PBEsol gives Ruddlesden-Popper strontium orthotitanate (biaxially strained by +0.5% in the (001) plane) an ε<sub>⊥</sub> (normal to the (001) plane) of -0.328 %.

r2SCAN predicts that TiNb<sub>2</sub>Si<sub>2</sub> (P4/mbm, no. 127) (biaxially strained by -0.75% in the (001) plane) has an ε<sub>⊥</sub> (normal to the (001) plane) of 0.530 %.

r2SCAN gives Ce3Ni2B2N3 (I4/mmm) (+0.5% biaxial strain in the (001) plane) an ε<sub>⊥</sub> (normal to the (001) plane) of -0.338 %.

r2SCAN predicts that ScAg<sub>2</sub>O<sub>4</sub> (I4<sub>1</sub>/a, no. 88) (biaxially strained by -2% in the (001) plane) has an ε<sub>⊥</sub> (normal to the (001) plane) of 1.767 %.

r2SCAN predicts that Nb<sub>2</sub>MnIn (P4/mmm, no. 123) (biaxially strained by -1% in the (001) plane) has an ε<sub>⊥</sub> (normal to the (001) plane) of 0.745 %.

r2SCAN predicts that BaPdGa<sub>6</sub> (P4/mmm, no. 123) (biaxially strained by -1% in the (001) plane) has an ε<sub>⊥</sub> (normal to the (001) plane) of 0.774 %.

r2SCAN gives ordered Ta<sub>0.5</sub>Nb<sub>0.5</sub>Rh<sub>3</sub> (P4/mmm, no. 123) (biaxially strained by -1.5% in the (001) plane) an ε<sub>⊥</sub> (normal to the (001) plane) of 1.365 %.

PBEsol predicts that Mn<sub>3</sub>Fe<sub>3</sub>PtCo (P4mm, no. 99) (biaxially strained by +1.5% in the (001) plane) (remark: doubtful) has an ε<sub>⊥</sub> (normal to the (001) plane) of -1.270 %.

r2SCAN predicts that Hf<sub>3</sub>NbO<sub>8</sub> (P-4m2, no. 115) (biaxially strained by -2.25% in the (001) plane) has an ε<sub>⊥</sub> (normal to the (001) plane) of 1.234 %.

r2SCAN+D3(BJ) predicts that Pd<sub>5</sub>SnTe<sub>2</sub> (I4/mmm, no. 139) (biaxially strained by +1% in the (001) plane) has an ε<sub>⊥</sub> (normal to the (001) plane) of -1.030 %.

r2SCAN predicts that Ta<sub>3</sub>Nb<sub>2</sub>Rh (P4/mmm, no. 123) (biaxially strained by -0.75% in the (001) plane) has an ε<sub>⊥</sub> (normal to the (001) plane) of 0.807 %.

PBEsol gives SrTiO3 (I4/m) (+2% biaxial strain in the (001) plane) an ε<sub>⊥</sub> (normal to the (001) plane) of -0.968 %.

PBEsol predicts that Co<sub>2</sub>Pt<sub>2</sub>Ni<sub>3</sub>Al<sub>7</sub> (P4/mmm, no. 123) (biaxially strained by +1% in the (001) plane) has an ε<sub>⊥</sub> (normal to the (001) plane) of -1.592 %.

r2SCAN predicts that Y<sub>2</sub>Ni<sub>4</sub>AlSi<sub>3</sub> (P-4m2, no. 115) (biaxially strained by -0.8% in the (001) plane) has an ε<sub>⊥</sub> (normal to the (001) plane) of 0.852 %.

r2SCAN predicts that CoPtNi<sub>3</sub>Al<sub>5</sub> (I4mm, no. 107) (biaxially strained by -1.5% in the (001) plane) has an ε<sub>⊥</sub> (normal to the (001) plane) of 2.318 %.

PBEsol gives CaC2 (I4/mmm) (+3% biaxial strain in the (001) plane) an ε<sub>⊥</sub> (normal to the (001) plane) of -0.410 %.

r2SCAN gives V5Pd (P4/mmm) (+0.8% biaxial strain in the (001) plane) an ε<sub>⊥</sub> (normal to the (001) plane) of -0.772 %.

PBEsol predicts that FeNi<sub>4</sub>Zn<sub>3</sub> (P4/mmm, no. 123) (biaxially strained by +1% in the (001) plane) has an ε<sub>⊥</sub> (normal to the (001) plane) of -1.527 %.

r2SCAN gives NbW<sub>8</sub> (I4/mmm, no. 139) (biaxially strained by +1.5% in the (001) plane) an ε<sub>⊥</sub> (normal to the (001) plane) of -1.072 %.

HSE06 predicts that LuVNO (P4/mmm) (+1.5% biaxial strain in the (001) plane) has an ε<sub>⊥</sub> (normal to the (001) plane) of -0.449 %.

PBEsol gives USbBi (P4/nmm, no. 129) (biaxially strained by +2.4% in the (001) plane) an ε<sub>⊥</sub> (normal to the (001) plane) of -1.285 %.

PBEsol gives Ru<sub>2</sub>Co<sub>11</sub>NiZn<sub>2</sub> (I4/mmm, no. 139) (biaxially strained by -1% in the (001) plane) an ε<sub>⊥</sub> (normal to the (001) plane) of 1.226 %.

r2SCAN gives Ir<sub>4</sub>CoAl<sub>5</sub> (P4/mmm, no. 123) (biaxially strained by +1.2% in the (001) plane) an ε<sub>⊥</sub> (normal to the (001) plane) of -0.879 %.

r2SCAN gives Ag2AlGaSe4 (I-4) (-1.6% biaxial strain in the (001) plane) an ε<sub>⊥</sub> (normal to the (001) plane) of 2.337 %.

r2SCAN predicts that Pt<sub>4</sub>NiCu<sub>5</sub> (P4/mmm, no. 123) (biaxially strained by +1% in the (001) plane) has an ε<sub>⊥</sub> (normal to the (001) plane) of -1.724 %.

r2SCAN+D3(BJ) gives Nb<sub>5</sub>Te<sub>2</sub> (I4/mmm, no. 139) (biaxially strained by -2% in the (001) plane) an ε<sub>⊥</sub> (normal to the (001) plane) of 1.885 %.

PBEsol gives Fe4CoGa5 (P4/mmm) (-1% biaxial strain in the (001) plane) an ε<sub>⊥</sub> (normal to the (001) plane) of 1.241 %.

r2SCAN predicts that CuAl<sub>6</sub> (I4/mmm, no. 139) (biaxially strained by -2.25% in the (001) plane) has an ε<sub>⊥</sub> (normal to the (001) plane) of 2.431 %.

HSE06 gives ordered Mg<sub>0.4</sub>Hg<sub>0.6</sub>Te (I-4m2, no. 119) (biaxially strained by +0.8% in the (001) plane) an ε<sub>⊥</sub> (normal to the (001) plane) of -1.077 %.

r2SCAN predicts that ordered Mn<sub>3</sub>Si<sub>0.5</sub>Ge<sub>0.5</sub>C (I-42m, no. 121) (biaxially strained by +1% in the (001) plane) has an ε<sub>⊥</sub> (normal to the (001) plane) of -0.409 %.

r2SCAN predicts that Sr<sub>2</sub>Zn<sub>3</sub>Ga<sub>4</sub>Si (P-4m2, no. 115) (biaxially strained by -1.6% in the (001) plane) has an ε<sub>⊥</sub> (normal to the (001) plane) of 1.411 %.

r2SCAN predicts that ScMn<sub>2</sub>Al<sub>5</sub> (I4/mmm, no. 139) (biaxially strained by +0.8% in the (001) plane) has an ε<sub>⊥</sub> (normal to the (001) plane) of -0.417 %.